When an osmium dopant on an indium site (Os_In) in bixbyite In2O3 (charge +1, spin 1, on the In site with 6 O at a mean 2.18 Å, about Ci symmetry, nucleus: In with 6 O at 2.12 to 2.29 Å, 3.36 Å from the atom with the most spin, mean of 2 alike) is calculated with PBEsol on HSE06 geometries (remark: the isotropic part lacks core polarization), the A_iso(¹¹⁵In) is 128 MHz and the ¹¹⁵In dipolar hyperfine coupling T (A∥ = A_iso + 2T) is 4.19 MHz.